Calculated properties

amorphous InGaZnO4 of low density (5.24 g/cm³), O atom (neighbours Zn at 1.92 Å (which has 3 O), Zn at 1.94 Å (4 O), In at 2.08 Å (5 O); 2.77 Å from the defect) at interstitial H (charge -1; as H on metal; nearest metals Zn at 1.8 Å, In at 1.9 Å, In at 2.8 Å, Ga at 2.8 Å and In at 3.1 Å)
functional: HSE06 on r²SCAN geometries
remark: such values missed their lab check; a learned potential made the glass; usually not the lowest form at this charge
¹⁷O NMR quadrupolar coupling parameter C_Q: 3.86 MHz
electric-field-gradient (EFG) asymmetry η: 0.81